Computed values

According to HSE12s+SOC, the (11-20) surface of GaBNP (P3m1) (6.4 Å film) has a calculated lowest direct band-gap energy E$_{dir}$ of 2.468 eV.

According to TM, monoclinic Au$_{3}$Ag$_{2}$In intermetallic (P2/m) (remark: doubtful: it includes the strain energy of another functional's geometry) has a heat of formation of -0.10 eV atom⁻¹.

At the r2SCAN level, the (10-10) surface of Mg3Pd2Ag3 (P-62m) (12.6 Å film) shows an electronic density of states near the Fermi level (within about 0.2 eV) of 0.306 states/eV per atom.

According to r2SCAN, the N$_{\mathrm{C}}$ defect in rhombohedral Ti$_{2}$CSb (R$\bar{3}$m) (1 of 7 replaced) has an energy of substitution of -1.46 eV.

At the HSE06 level, tetragonal Ni$_{3}$Cu intermetallic (P4/mmm) shows a net spin moment of 0.51 μB/atom.

According to r2SCAN+rVV10, cubic Ti$_{6}$PdIn intermetallic (Pm$\bar{3}$) has an electronic density of states near the Fermi level (within about 0.4 eV) of 1.177 states/eV per atom.

At the r2SCAN level, orthorhombic barium nickel platinum germanide Ba$_{2}$NiPtGe$_{6}$ (Amm2) shows an electronic density of states near the Fermi level (within about 0.4 eV) of 0.347 states/eV per atom and an enthalpy of mixing ΔH$_{mix}$ from the I4mm end members BaNiGe$_{3}$ and BaPtGe$_{3}$ of -0.764 meV per atom.

According to optB86b-vdW, monoclinic nickel platinum silicide NiPt$_{3}$Si$_{4}$ (Pm) (remark: doubtful: it includes the strain energy of another functional's geometry) has a heat of formation of -0.61 eV atom⁻¹.

According to rMS-RPBEl, a 2D form of monoclinic ruthenium selenide RuSe$_{2}$ (C2/m) (3-layer slab) has an electron affinity χ of 4.15 eV.

At the MACE-MPA-0 (machine-learned potential) level, the (11-20) surface of BaLaPd2P2 (P-3m1) (8.4 Å film) shows a surface energy γ of 1.00 J/m2.

At the r2SCAN+D3(BJ)-ATM level, the neutral v$_{\mathrm{Cl}}$ defect in trigonal rubidium magnesium iridium chloride RbMgIrCl$_{6}$ (P312) (supercell size: 27 atoms, reference: pure elements) shows an energy of formation of 3.14 eV.

According to r2SCAN, the (100) surface of Fe2Co5Si (Pbam) (4.8 Å film) has a surface energy γ of 2.45 J/m2.

At the r2SCAN level, Cs2Ca2H2Cl3F (Fmmm) shows a calculated energy gap of 3.83 eV.

According to r2SCAN+SOC, La2Ir2Al2Ga (C2/m) has an electronic density of states near the Fermi level (within about 0.4 eV) of 0.555 states/eV per atom and an enthalpy of mixing ΔH$_{mix}$ from the C2/m end members La$_{2}$Ir$_{2}$Al$_{3}$ and La$_{2}$Ir$_{2}$Ga$_{3}$ of 6.028 meV per atom.

According to r2SCAN, the Fe$_{\mathrm{Cu}}$ defect in trigonal Mg$_{3}$Y$_{3}$Cu$_{2}$Zn intermetallic (P31m) (1 of 6 replaced) has an energy of substitution of 1.68 eV.

At the LDA level, a (101)-oriented surface of tetragonal Sc$_{4}$Co intermetallic (I4/m) (5.9 Å thick film) shows an electronic density of states near the Fermi level (within about 0.2 eV) of 1.590 states/eV per atom.

At the r2SCAN level, the Mn$_{\mathrm{Mg}}$ defect in layered hexagonal MoMgN$_{2}$ (25% Mn substitution) shows a total magnetization of the cell of 5 μ_B and a max. atomic spin moment m$_{s}$ of 4.213 μ_B.

At the r2SCAN+rVV10 level, a (110)-oriented surface of tetragonal V$_{5}$W$_{4}$Cr intermetallic (P4/mmm) (8.5 Å thick film) shows an electronic density of states near the Fermi level (within about 0.2 eV) of 0.882 states/eV per atom.

At the HSE06 level, monoclinic lanthanum platinum germanide La$_{3}$Pt$_{2}$Ge$_{4}$ (C2/m) (remark: doubtful: it includes the strain energy of another functional's geometry) shows a heat of formation of -1.15 eV atom⁻¹.

At the HSE12 level, hexagonal Sc$_{2}$AsTe(11$\bar{2}$0) (P6$_{3}$/mmc) (3.9 Å thick film) shows a work function Φ of 4.01 eV.

According to PBEsol, Ra2SH2 (I4/mmm) has a mean atomic volume of 23.9 Å^3/atom.

According to PBEsol, monoclinic Y$_{3}$Ge$_{2}$Si$_{2}$(001) (C2/m) (20.0 Å thick film) has an electronic density of states near the Fermi level (within about 0.2 eV) of 0.477 states/eV per atom.

According to PBEsol, the (110) surface of WPd5Cu4 (P4/mmm) (7.9 Å film) has an electronic density of states near the Fermi level (within about 0.2 eV) of 0.755 states/eV per atom.

According to HSE06, the Co$_{\mathrm{Ru}}$ defect in monoclinic La$_{4}$RuZn$_{2}$ intermetallic (C2/m) (1 of 4 replaced) has an electronic density of states near the Fermi level (within about 0.4 eV) of 0.711 states/eV per atom.

According to WC, HfRuPdGa (I-4m2) (remark: doubtful: it includes the strain energy of another functional's geometry) has a heat of formation of -0.67 eV atom⁻¹.

At the HSE06 level, the neutral v$_{\mathrm{O}}$ defect (site 1 of 2) in tetragonal scandium iridium oxide Sc$_{2}$IrO$_{6}$ (P4$_{2}$/mnm) (calculated in a cell of 36 atoms) (remark: doubtful: the run may have ended in a false, metastable or unconverged electronic or spin state) shows an electronic density of states near the Fermi level (within about 0.4 eV) of 0.248 states/eV per atom.

According to r2SCAN, L12 Al$_{3}$Yb(111) (9.7 Å thick film) has an average nearest-neighbor distance of 2.856 angstrom, a slab thickness between the outermost nuclei of 7.694 angstrom and a shortest interatomic contact of 2.788 angstrom.

According to HSE06, a (001)-oriented surface of orthorhombic Au$_{8}$AgIn$_{2}$ intermetallic (Immm) (5.9 Å thick film) has a work function Φ of 4.62 eV.

At the HLE17 level, rhombohedral Sc$_{2}$AsS(11$\bar{2}$0) (R$\bar{3}$m) (13.1 Å thick film) shows a calculated energy gap of 0.00 eV.

According to DSH, Te substituting for Mg in MgCN2 (R-3m) (1 in 8) has a calculated largest E$_{g}$ near the Fermi energy of 3.781 eV and a calculated HOMO-LUMO gap of 3.781 eV.

At the PET-MAD-S 1.6 (machine-learned potential) level, a (100)-oriented surface of tetragonal TaIr$_{2}$Ga intermetallic (I4/mmm) (6.0 Å thick film) shows a surface energy γ of 2.70 J/m2.

At the HSE12s level, a 2D form of monoclinic PtVSSe$_{3}$ (Cm) (1-layer-thick film) shows a calculated energy gap of 0.95 eV.